Pt6Cu2B (space group Fm-3m, #225) | r²SCAN | Fermi-level density of states g(EF) in the presence of SOC: 0.75 per eV per atom | binding energy per atom relative to free atoms (SOC included): 5.11 eV/atom
Ti3Rh2Au3 (space group P-62m) | r²SCAN | Fermi-level density of states g(EF) in the presence of SOC: 0.74 per eV per atom
Cs2BaPb4 (space group Cmcm, #63) | r²SCAN | Fermi-level density of states g(EF) in the presence of SOC: 0.20 per eV per atom
Ru2TaIn (space group Fm-3m, #225) | r²SCAN | Fermi-level density of states g(EF) in the presence of SOC: 0.04 per eV per atom